[r2SCAN molecular dynamics] α-quartz SiO₂(0001) (9.7 geminal silanols per nm²) with 9.7 OH per nm² replaced by F, one impact of a neutral 50 eV Ar atom, incident along the normal, on a line that passes 1.19 Å from F 1.3 Å above the top and 1.39 Å from Si at the top, slab at 0 K, depths below the host's highest atom, negative above it (remark: one trajectory, not a mean): instantaneous separation r between the projectile and its nearest neighbour at 378.8 fs = 3.71 Å
[HSE06] Si DB with Si_2O backbonding near the SiO₂/Si(001) interface, 1.2 Å into the Si from interface 1, total charge 0, reaction: Si• + NH3 → Si-NH2 + H (remark: one path at one site in one model; the bonds that change differ from those named; the released atom ends up bonded, not free; only one step of a longer route, starting from an intermediate; the products have a lower arrangement; not checked against measurements): reverse energy barrier = 0.38 eV
[DD-r2SCAN] 4H-SiC in P63mc, N on C's site next to S on C's site, in its lowest form at each charge (remark: the pair may not be bound; its two charges lie on unlike sites or axes; not checked against measurements): (2+/+) CTL above the VBM = 2.21 eV, rate of change with pressure of E_T − E_V for the (+2/+1) level = 8 meV/GPa, ∂(E_CBM − ε(+2/+1))/∂P = -5 meV/GPa
[r2SCAN on HSE06 geometries] α-Al2O3 in R-3c, Ga on Al's site next to Zr on Al's site, charge 0, spin 1/2, about C1 symmetry, nucleus: Al with 6 O at 1.82 to 1.98 Å, 3.64 Å from the atom with the most spin (remark: this charge is never the stable one; the isotropic part lacks core polarization): isotropic ²⁷Al HFCC = 17.2 MHz, axial part b of the aluminum-27 hyperfine interaction (A∥ = A_iso + 2b) = 0.92 MHz